DFT results

formula; space group; case; method; result; experiment
ZrScTe3; R3m; -; DFT-r2SCAN; total magnetic moment per atom 0.00 μB/atom; -
Ag3LiSi2O6; C2/m; -; r²SCAN+rVV10; ΔEf -1.88 eV/atom; -
BiMg4CaSrSb3; P21/m; -; r²SCAN with the gap of HSE06, with independent particles; "imaginary refractive index k of the film at 365 nm 2.39; film refractive index at 365 nm 3.80"; -
ordered MgSe0.5S0.5; R-3m; (10-14) slab; DFT-r2SCAN; VBM depth below vacuum 5.32 eV; -
HfPo; P4/nmm; -; r²SCAN+D4; "modulus of rigidity 19 GPa; E-modulus 50 GPa"; -
ThSn2O6; C2/m; -; DFT-HSE06; calculated energy band gap 4.61 eV; -
GaLu6La2; I4/mmm; -; DFT-r2SCAN; mean atomic volume 29.2 A^3/atom; -
emplectite (CuBiS2); -; -; r²SCAN's bands fitted to HSE06's (with spin-orbit coupling); electronic band gap used (HSE06 hybrid functional, spin-orbit effects included) 1.22 eV; -
PtSnS; P213; (100) surface; DFT-r2SCAN; surface energy σ 0.93 J/m2; -
RuKO3; P63/mmc; -; r²SCAN, with HSE06's ε∞; "highest Γ-point phonon frequency including LO–TO splitting 791 cm^-1; greatest of the three principal refractive indices 3.12"; -
GeTe; P213; -; HSE06, on the structure from r²SCAN+rVV10; HSE06 electronic dielectric constant 33.58; GeTe (R3m): electronic permittivity 35 (2e+20 carriers per cm³)
K3SbSe3; P213; -; DFT-HSE06; calculated minimum direct energy gap 3.14 eV; -